Simulation summary

| formula | case | theory | remark | interlayer binding energy per interface [meV/Å²] |
|---|---|---|---|---|
| 5-layer MoS₂ in the AbA–BcB–CaC–AcA–CbC stacking order (bottom to top) | stacking order: bottom → top, anions: uppercase | optB86b-vdW | not checked against measurements; this method probably binds layers somewhat too strongly | 25.26 |